Hf2ZrZn3Al6 (C2/m)
functional: HSE03+SOC
density of states within about 0.4 eV of the Fermi level: 0.236 states/eV per atom
energy of mixing from HfZnAl2 and ZrZnAl2 in the P4/mmm structure: 0.118 meV/atom

Mg3Y6Al2In (#71)
functional: hybrid DFT (HSE06)
density of states within about 0.4 eV of the Fermi level: 0.467 states/eV per atom

HfMoCN (#157)
functional: TASK
density of states within about 0.4 eV of the Fermi level: 0.393 states/eV per atom

TiAl (#62)
functional: rSCAN
density of states within about 0.4 eV of the Fermi level: 0.624 states/eV per atom

Mn5Fe3 (#155)
functional: optB88-vdW
density of states within about 0.4 eV of the Fermi level: 1.684 states/eV per atom
spin polarisation near the Fermi level: 25.05 %
largest spin moment on one atom: 2.214 μB

TaSnSe4 (#10)
functional: HISS
density of states within about 0.4 eV of the Fermi level: 0.285 states/eV per atom

CaMgGe3 (#31)
functional: DFT (PBEsol)
density of states within about 0.4 eV of the Fermi level: 0.276 states/eV per atom
highest zone-centre vibration of the computed cell: 311.9 cm⁻¹

Ta5VN6 (#174)
functional: N12
remark: doubtful
density of states within about 0.4 eV of the Fermi level: 0.164 states/eV per atom

CdFeSn (P4/nmm)
functional: r2SCAN+rVV10
density of states within about 0.4 eV of the Fermi level: 0.536 states/eV per atom
highest zone-centre vibration of the computed cell: 213.4 cm⁻¹
largest spin moment on one atom: 2.879 μB

Ca4N4SeS (#5)
functional: OFR2
density of states within about 0.4 eV of the Fermi level: 0.547 states/eV per atom

MoAlSb (#107)
functional: SG4
density of states within about 0.4 eV of the Fermi level: 0.173 states/eV per atom

Sc4LiMg (#2)
functional: mBEEF
remark: doubtful: the cells may differ in a second way, such as a distortion that only some of them made, so their differences needn't come from the stated change
density of states within about 0.4 eV of the Fermi level: 1.114 states/eV per atom

PtZn2Au (#123)
functional: optB86b-vdW
density of states within about 0.4 eV of the Fermi level: 0.293 states/eV per atom

V3CrB8 (#191)
functional: DFT (r2SCAN)
density of states within about 0.4 eV of the Fermi level: 0.365 states/eV per atom
spin polarisation near the Fermi level: -1.97 %
highest zone-centre vibration of the computed cell: 929.0 cm⁻¹
largest spin moment on one atom: 1.820 μB
energy of mixing from VB2 and CrB2 in the P6/mmm structure: 1.568 meV/atom

Nb4S5Se3 (#8), lattice parameters set to Mo4S5Se3 values
functional: rVV10
density of states within about 0.4 eV of the Fermi level: 0.730 states/eV per atom

In4Ni4BiSb3 (P-43m)
functional: revTPSS
density of states within about 0.4 eV of the Fermi level: 0.432 states/eV per atom

Ge2Si3C2 (#160), under an applied pressure of 2 GPa
functional: DFT-LDA
density of states within about 0.4 eV of the Fermi level: 0.146 states/eV per atom

GeP2 (#205)
functional: optB88-vdW
density of states within about 0.4 eV of the Fermi level: 0.347 states/eV per atom

AlRh2Ni (#123)
functional: rVV10
density of states within about 0.4 eV of the Fermi level: 1.065 states/eV per atom

hexagonal close-packed Mg
functional: DFT (PBEsol)
density of states within about 0.4 eV of the Fermi level: 0.381 states/eV per atom

Ag10SiGe (#44)
functional: hybrid DFT (HSE06)
density of states within about 0.4 eV of the Fermi level: 0.290 states/eV per atom
energy of mixing from Ag5Si and Ag5Ge in the P-62m structure: 0.557 meV/atom

AuSb2 (#58)
functional: r2SCAN+SOC
density of states within about 0.4 eV of the Fermi level: 0.410 states/eV per atom

TaRh2Al3 (#123)
functional: DFT (r2SCAN)
density of states within about 0.4 eV of the Fermi level: 0.331 states/eV per atom
highest zone-centre vibration of the computed cell: 403.6 cm⁻¹

Pt3S2Se2Te2 (#8)
functional: optPBE-vdW
remark: doubtful: it relaxed to a cell whose proportions differ from the given one's by over 8%
density of states within about 0.4 eV of the Fermi level: 0.293 states/eV per atom

BaSr3Ni4Si4 (#107), under an applied pressure of 4 GPa
functional: HSEsol+SOC
density of states within about 0.4 eV of the Fermi level: 0.491 states/eV per atom

Sn3Ge5 (#215)
functional: SOGGA
density of states within about 0.4 eV of the Fermi level: 0.078 states/eV per atom
energy of mixing from Ge and Sn in the Fd-3m structure: 41.81 meV/atom

spinel CuGa2O4 (Fd-3m)
functional: DFT (PBEsol)
density of states within about 0.4 eV of the Fermi level: 0.488 states/eV per atom
spin polarisation near the Fermi level: -69.63 %
largest spin moment on one atom: 0.617 μB

GaAl5N5Sb (#156)
functional: hybrid DFT (HSE06)
density of states within about 0.4 eV of the Fermi level: 0.070 states/eV per atom

YZrAs (I4/mmm)
functional: DFT (r2SCAN)
density of states within about 0.4 eV of the Fermi level: 0.804 states/eV per atom

Pt3Zn (#69)
functional: hybrid DFT (HSE06)
density of states within about 0.4 eV of the Fermi level: 0.759 states/eV per atom

Hf3FeCo2Pt6 (#12)
functional: DFT (r2SCAN)
density of states within about 0.4 eV of the Fermi level: 0.459 states/eV per atom
spin polarisation near the Fermi level: -56.89 %
highest zone-centre vibration of the computed cell: 216.5 cm⁻¹
largest spin moment on one atom: 2.678 μB
energy of mixing from HfCoPt2 and HfFePt2 in the P4/mmm structure: 8.898 meV/atom

IrGe2 (#58)
functional: DFT (r2SCAN)
density of states within about 0.4 eV of the Fermi level: 0.387 states/eV per atom